Q: What does HSE06 ΔSCF on r²SCAN geometries give for an O atom (neighbours Ga at 1.97 Å (which has 4 O), Ga at 2.10 Å (5 O), In at 2.12 Å (6 O), In at 2.23 Å (7 O); 1.89 Å from the defect) at an O vacancy (charge +2; the missing O was bonded to 2 In and 1 Ga; nearest metals Ga at 2.0 Å, In at 2.3 Å, In at 2.5 Å, Ga at 2.7 Å and In at 3.0 Å) in amorphous InGaO_x (In/Ga = 2/1) (remark: not checked against measurements; a learned potential made the glass; without the cell's charged background, about 0.2 eV higher per unit of positive charge)?
A: The ΔEB(O 1s) with respect to the pristine-film O average is 0.75 eV.

Q: What does G0W0@ωB97X-D3(BJ)//ωB97X-D3(BJ) give for gaseous Zr(NEtMe)3 (name: tris(ethylmethylamido)zirconium) (remark: not checked against measurements)?
A: The electron binding energy of occupied level 7, numbered downward from the highest with degenerate levels taken together is 13.2 eV, the electron binding energy of occupied level 8, numbered downward from the highest with degenerate levels taken together is 14.3 eV, the electron binding energy of occupied level 9, numbered downward from the highest with degenerate levels taken together is 14.8 eV, the electron binding energy of occupied level 10, numbered downward from the highest with degenerate levels taken together is 15.3 eV, the electron binding energy of occupied level 11, numbered downward from the highest with degenerate levels taken together is 15.7 eV and the electron binding energy of occupied level 12, numbered downward from the highest with degenerate levels taken together is 15.9 eV.

Task: estimate the DD-r²SCAN result for the Sr_Hf–W_Hf center in monoclinic hafnium oxide (energetically preferred configuration in each charge state) (remark: the supercell may bias an open shell's anisotropy; not checked against measurements).
Answer: sensitivity of the defect formation energy to biaxial tensile strain in the (001) plane, charge state -2, electron chemical potential at the VBM -262 meV/% and strain derivative of the defect formation energy under uniaxial tension along [100], charge state -2, Fermi level at the VBM -165 meV/%

Task: estimate the DFT (r2SCAN) result for an In atom (bonded to 6 O; 2.55 Å from the defect) at interstitial H (charge +1; as a hydroxyl; nearest metals In at 2.5 Å, Zn at 2.5 Å, In at 2.6 Å, In at 2.8 Å and In at 3.0 Å) in amorphous In-Ga-Zn oxide (In:Ga:Zn = 4:1:1) (remark: not checked against measurements; a learned potential made the glass; without the cell's charged background, about 0.2 eV higher per unit of positive charge; with the core hole its sign may differ).
Answer: initial-state indium 1s core-electron binding energy minus its mean value in the film without defects 0.12 eV and defect-induced initial-state shift in the In 1s binding energy of the same atom 0.35 eV

Task: estimate the transition-state theory on r²SCAN+rVV10 result for the reaction Si-O + CH3OH → Si-OCH3 + H-O of one molecule with one Si-O bond in OH-containing amorphous SiO2 (OH/Si molar ratio 1/6, cell composition Si36O75H6) (single typical site: bond length 1.62 Å, Si under attack with 4 O neighbors, departing O with 2 Si neighbors and a bond angle of 128°) (remark: not checked against measurements; the glass is a bond-switching model; the highest of 2 saddles; rough, as the saddle's unstable mode wasn't resolved; a higher saddle may lie on the way; no tunnelling or back reaction).
Answer: log10 of the frequency factor in s⁻¹ at 900 °C, zero-point term included 13.1

Task: estimate the r²SCAN molecular dynamics result for the recoil ejection of Al from the surface of bare Al(100) slab (kick along the outward normal to Al, 12 Al-Al bonds to the surface, 2.03 Å below the highest atom, 1.27 nm² cell at 0 K) (remark: not checked against measurements).
Answer: est. post-escape outward K.E. of Al (recoil energy 12.36 eV) 0.68 eV, est. post-escape outward K.E. of Al (recoil energy 13.76 eV) 2.55 eV and est. post-escape outward K.E. of Al (recoil energy 17.2 eV) 6.44 eV

Task: estimate the rev-vdW-DF2 result for an ordered monolayer of the thiol C11H24S (R-SH → RS* + H*, R = undecyl, H* on a surface anion) on bare wurtzite ZnO(10-10) (packing density 3.98 molecules/nm², 2 per supercell) (remark: this kind of calculation missed its lab check; such tilts were far too large).
Answer: tail tilt ⟨θ⟩ from the surface normal 46 deg

Q: What does DFT (r2SCAN) give for an O atom (bonded to 1 In, 1 Ga and 2 Zn; 3.60 Å from the defect) at an O vacancy (charge +2; the missing O was bonded to 1 In, 1 Ga and 2 Zn; nearest metals Zn at 2.1 Å, Zn at 2.3 Å, In at 2.4 Å, Ga at 2.4 Å and Zn at 3.3 Å) in amorphous phase of In-Ga-Zn-O with 2:1:3 cation stoichiometry (remark: such values missed their lab check; a learned potential made the glass; the sign means little, as η is near 1)?
A: The ¹⁷O QCC (C_Q) is 1.83 MHz and the quadrupole asymmetry parameter η is 0.93.